Computed values

ordered Ga₀.₁₂₅Al₀.₈₇₅N (Cm), erbium dopant on a gallium site (ErGa), atomically ordered alloy by DD-RSH-CAM => emission width at 300 K (electron capture at charge +1) 0.61 eV
GaInZnO₄ (R3m), cerium dopant on a zinc site (CeZn) by HSE06 hybrid DFT (remark: not checked against measurements) => emission width at 300 K (hole capture at charge +1) 0.69 eV
hexagonal BN, carbon dopant on a nitrogen site (CN) by HSE06 hybrid DFT (remark: not checked against measurements) => emission width at 300 K (electron capture at charge 0) 0.62 eV
ordered Hf₀.₅Zr₀.₅O₂ (P2₁), tungsten dopant on a hafnium site (WHf), atomically ordered alloy by DD-RSH-CAM => emission width at 300 K (hole capture at charge +1) 0.71 eV
zinc-blende GeSi (F-43m), Cd on Ge's site by DD-RSH-CAM (remark: a charge may not be stable) => emission width at 300 K (hole capture at charge -1) 0.17 eV
zincblende AlAs (F4̄3m), iridium dopant on an aluminum site (IrAl) by DD-RSH-CAM => emission width at 300 K (electron capture at charge +1) 0.30 eV
diamond cubic Si, carbon in an interstitial position (Cᵢ) by DD-RSH-CAM (remark: a lower state may be missing; this method missed its lab check on levels) => emission width at 300 K (electron capture at charge +1) 0.24 eV
baddeleyite (ZrO₂), tantalum in an interstitial position (Taᵢ) by HSE06 hybrid DFT (remark: a lower state may be missing; an unsure finite-size correction; this method missed its lab check on levels) => emission width at 300 K (electron capture at charge +5) 0.67 eV